Compound  Symmetry  Theory  Result
(101)-oriented YCuZn surface  Pnma, no. 62  RPBE  adsorption energy of atomic nitrogen at the GGA-RPBE level -1.23 eV
(100)-oriented AgHF2 surface  Pa-3, no. 205  r2SCAN  VBM depth below vacuum 6.8 eV